Computed values

GGA-PBEsol gives neutral V_Li (6-fold site) in monoclinic RhCuLi₂O₄ (#10) (supercell size: 32 atoms, reference: pure elements) (remark: doubtful) a formation energy of 3.24 eV.
r2SCAN+SOC gives a neutral Y-on-Ru antisite in Y4RuIr2 (R-3m) (28-atom cell, from the pure elements) (remark: doubtful: it includes the strain energy of another functional's geometry) a formation energy of 1.78 eV.
GGA-PBEsol gives neutral V_Se (5-fold site) in monoclinic La₂CaSe₄ (#10) (supercell size: 28 atoms, reference: pure elements) a formation energy of 4.38 eV.
r²SCAN predicts that neutral Si_Rh in rhombohedral Rh₃Zr₂Si (#166) (supercell size: 24 atoms, reference: pure elements) has a formation energy of 0.55 eV.